Crystal  Symmetry  Case  Theory  Remark  Result
reactant complex of the gas-phase reaction Hf(CH3O)(MeCp)2(CH3) + Si(OH)(NH2)3 → Hf(OSi(NH2)3)(CH3O)(MeCp)2 + CH4  -  singlet; second reactant: a molecular model of a silanol on nitride; surface modeled: silicon nitride  ωB97X-D3(BJ)  -  r_H–C (bond formed during the reaction) 3.24 angstrom; Mayer bond order (MBO) of the H–C bond created during the reaction 0.00
gas-phase dissociative electron attachment e⁻ + SiCpF → SiCp + F⁻  -  -  PBE0-D3(BJ)//ωB97X-D3(BJ)  not checked against measurements  0 K thermochemical threshold energy 2.88 eV
two-atom system of uncharged Ge and Tl in free space  -  sign convention: + for a positive Tl end, state: lowest found  scalar-relativistic r2SCAN  -  dipole moment at a separation of 0.35 Å -2.29 D; dipole moment at a separation of 0.4 Å -3.65 D; dipole moment at a separation of 0.45 Å -3.10 D; dipole moment at a separation of 0.5 Å 1.01 D; dipole moment at a separation of 0.6 Å 2.61 D; dipole moment at a separation of 0.7 Å -0.08 D
V atom in place of W in an isolated WSe₂ monolayer (2H polytype) with both in-plane lattice constants expanded by 2%  -  -  DFT-HSE06  such values missed their lab check  (−/0) CTL above the VBM 0.74 eV; (−/0) CTL below the CBM 1.05 eV; (0/-1) charge transition level relative to the vacuum level -4.82 eV
bare Ir(111) surface  -  C atom (in CO; bonded to O, and to Ir of the surface; one of 2 alike) of reacted CoCp(CO)2 (split into C5H5Co (on Ir) and 2 × CO (on Ir)), surface coverage 0.98 nm⁻²  r2SCAN+rVV10  other products may be lower  d(C–O) 1.15 angstrom; d(C–Ir_surf) 1.83 angstrom; height h above the top non-H atom of the adsorbate-free slab 2.0 angstrom
LaCu2Si2  I4/mmm  r2SCAN structure  r2SCAN + SOC + Boltzmann transport with a constant mean free path  the same calculation in r2SCAN missed its lab check  ordinary low-field Hall coefficient RH for B ∥ a at 295 K (negative for electrons) 4.12 ×10⁻¹⁰ m³/C; 295 K low-field ordinary Hall coefficient (B along c, electrons negative, holes positive) 1.90 ×10⁻¹⁰ m³/C; directionally averaged low-field Hall coefficient R0 at T = 295 K 3.38 ×10⁻¹⁰ m³/C
2H-MoS2  P63/mmc  Cu on Mo's site  r2SCAN+rVV10  -  nearest-neighbour distance dNN of Cu (neighbour: S), charge -1 2.30 angstrom; off-center distance of the Cu dopant, charge state -1 0.42 angstrom
pristine Ru(0001)  -  reaction HfCp(NMe2)3 → C11H22HfN3* + H* (by C-H scission; HfCp(NMe2)3 = (cyclopentadienyl)tris(dimethylamido)hafnium) at a full inhibitor layer of 2,2,6,6-tetramethyl-3,5-heptanedione (enol) (bound by Hthd → C11H19O2* + ½ H2; 1.9 per nm²), lateral cell area 1.57 nm², under 10 Pa of gas  transition-state theory on r2SCAN+rVV10  not checked against measurements; a product has no bond to the surface, and might desorb; assumes that the H is carried off; with estimated vibrations  log10(net TOF / s⁻¹) at 150 °C, without competing reactions -22.3; log10(net TOF / s⁻¹) at 250 °C, without competing reactions -19.4; log10(net TOF / s⁻¹) at 350 °C, without competing reactions -17.3
a 4-atom Ag cluster on bare ZrN(100)  -  lowest flat-lying form  r2SCAN+rVV10  -  shortest Ag-Ag internuclear distance in the cluster 2.72 angstrom; shortest adsorbate–N(surface) distance 2.71 angstrom; overall charge state of the cluster from Bader charge analysis -1.17 e; ms of the cluster (Hirshfeld, net) 0.0 Bohr magnetons; cluster adhesion energy referenced to the unrelaxed gas-phase cluster in its supported shape (positive means bound) 4.96 eV
amorphous multicomponent oxide with In, Ga and Zn cations in a mole ratio of 1:1:4  -  O atom (bonded to 1 In and 3 Zn; 3.03 Å from the defect) at an O vacancy (charge +2; the missing O was bonded to 1 Ga and 3 Zn; nearest metals Zn at 1.8 Å, Zn at 2.3 Å, Zn at 2.3 Å, Ga at 2.3 Å and Ga at 3.2 Å)  HSE06 on r2SCAN geometries  such values missed their lab check; a learned potential made the glass; includes a lasting rearrangement of the glass  ¹⁷O quadrupole coupling constant (C_Q) 3.92 MHz
pristine Mo(110)  -  reaction Hf(NMe2)4 → C8H23HfN4* + H* (by C-H scission; Hf(NMe2)4 = tetrakis(dimethylamido)hafnium) at a full inhibitor layer of acetic acid (bound by AcOH → C2H3O* + O* + ½ H2; 3.9 per nm²), less one molecule per cell,, lateral cell area 1.54 nm², under 10 Pa of gas  transition-state theory on rev-vdW-DF2//r2SCAN+rVV10  not checked against measurements; an unconfirmed saddle; assumes that the H is carried off; with estimated vibrations  log10(net TOF / s⁻¹) at 150 °C, without competing reactions 4.1; log10(net TOF / s⁻¹) at 250 °C, without competing reactions 4.0; log10(net TOF / s⁻¹) at 350 °C, without competing reactions 3.0
gaseous BCl2OOH  -  -  ωB97X-D3(BJ)  -  dipole moment 1.96 D
the reaction Al(Me-amd)(C2H5)2* → Al(Me-amd)(C2H5)* + C2H5* on Al/Rh-terminated RhAl(110)  -  Me-amd: N,N'-dimethylacetamidinate  harmonic transition-state theory on rev-vdW-DF2  this method missed its lab check on barriers  log₁₀ of the forward rate constant kf (s⁻¹) at 200 °C 11.1; log₁₀ of the forward rate constant kf (s⁻¹) at 300 °C 11.4; log₁₀ of the forward rate constant kf (s⁻¹) at 400 °C 11.7; log10 of the site-normalized backward rate constant in s⁻¹ at unit coverages, 300 °C 7.1; log10 of the reactive sticking probability at 300 °C 0.0
baddeleyite (zirconia)  -  C substitutional on O adjacent to a Mg substitutional on Zr, charge +2, on the O site with 3 Zr at 2.05 to 2.16 Å, atom: C with 2 O at 1.31 to 1.34 Å, 1 Mg at 2.35 Å and 2 Zr at 2.43 to 2.65 Å, part of the defect  HSE06 ΔSCF on r2SCAN geometries  such values missed their lab check  C 1s XPS chemical shift vs. interstitial C (q = +4) -3.69 eV
two-atom system of uncharged Cl and Tc in free space  -  lowest state found, referenced to the free atoms  scalar-relativistic Hartree-Fock  not checked against measurements  potential energy of interaction with the atoms 2 Å apart -1.535 eV
GeO₂ model cluster Ge(OH)F₂-OGe(OH)₃ at the third transition state of its germanium–oxygen bond cleavage by HF in aqueous medium  -  3 further explicit waters, etchant at 1 mol/L, associative path; at this point: H transfer  B3LYP-D4/C-PCM  -  Ge–O distance to the leaving group 1.946 angstrom; magnitude of the imaginary frequency ν‡ 282 cm^-1